Calculated properties

Calculations on the product complex of the gas-phase protolysis Ni(Me-amd)2 + HCOOH → Ni(Me-amd)(HCOO) + HMe-amd (singlet; HMe-amd: N,N'-dimethylacetamidine, Me-amd: N,N'-dimethylacetamidinate) with ωB97X-D3(BJ) yield a r(Ni–N) of the scissile bond of 1.91 angstrom, a Mayer bond order of the reaction's scissile Ni–N bond of 0.55, a r(H–O) of the scissile bond of 1.83 angstrom, a Mayer bond order of the reaction's scissile H–O bond of 0.13, a separation of the nickel and oxygen atoms between which the reaction forms a bond of 1.90 angstrom and a MBO(Ni–O) for the bond formed during the reaction of 0.58.
Calculations on the product complex of the gas-phase ligand exchange Ni(dmap)2 + Si2H6 → NiH(dmap) + CH3N(CH3)CH2CH(CH3)OSiH2SiH3 (singlet; dmap: 1-dimethylamino-2-propoxide) with ωB97X-D3(BJ) yield a r(Ni–N) of the scissile bond of 1.98 angstrom, a Mayer bond order of the reaction's scissile Ni–N bond of 0.44, a r(Si–H) of the scissile bond of 3.40 angstrom, a Mayer bond order of the reaction's scissile Si–H bond of 0.00, a separation of the nickel and hydrogen atoms between which the reaction forms a bond of 1.49 angstrom and a MBO(Ni–H) for the bond formed during the reaction of 0.97.